DFT results

PET-MAD-S 1.6 (machine-learned potential) run on ScAlN2 [P4/mmm], biaxial ε∥ = +1.2%, (001) plane finished: energy relative to the unstrained cell = 3.922 meV/atom, mean in-plane stress, positive in tension = 5.091 GPa